First-principles data

According to DFT (r2SCAN), interstitial O at the metastable form of the coincidence interface of IrAl(110) with O-terminated α-quartz SiO2(0001) (most stable site, one solute atom per 1.27 nm², matched at 10:6 surface cells, rotated by 0°, SiO2 strained by 1.4% and -0.6%) (remark: an idealized interface, with no sites tried inside the SiO2; the partner has distorted; the clean interface may be only metastable; the host has moments that may be an artifact) has a shortest O-Al distance from the solute of 1.79 Å, a shortest O-Ir distance from the solute of 2.18 Å, a Bader charge of the O solute of -1.50 e and a Voronoi volume of the O solute of 12.0 Å³. According to DFT (r2SCAN), O interstitial at the Σ3 (111)[1-10] symmetric tilt grain boundary in CsCl-type NiAl (most stable site, solute coverage of 1 atom per 0.57 nm²) has a shortest O-Al distance from the solute of 1.86 Å, a shortest O-Ni distance from the solute of 2.01 Å, a Bader charge of the O solute of -1.65 e and a Voronoi volume of the O solute of 9.0 Å³. At the DFT (r2SCAN) level, interstitial O at the Σ7 (321)[-111] symmetric tilt grain boundary in CsCl-type RuAl (most stable site, solute coverage of 1 atom per 1.00 nm²) shows a shortest O-Al distance from the solute of 1.80 Å, a shortest O-Ru distance from the solute of 2.14 Å, a Bader charge of the O solute of -1.49 e, a Hirshfeld magnetic moment of the O solute of 0.00 μB and a Voronoi volume of the O solute of 10.5 Å³. According to DFT (r2SCAN), interstitial O at the coincidence interface of Al3Sc(111) with N-terminated WC-type TaN(0001) (site of lowest segregation energy, one solute atom per 0.87 nm², near-coincidence match of 1:4 surface cells, in-plane rotation 0°, misfit accommodated by straining TaN -1.6% and -1.6%) (remark: an idealized interface, with no sites tried inside the TaN) has a shortest O-Al distance from the solute of 1.80 Å, a shortest O-Sc distance from the solute of 2.07 Å and a Voronoi volume of the O solute of 10.1 Å³.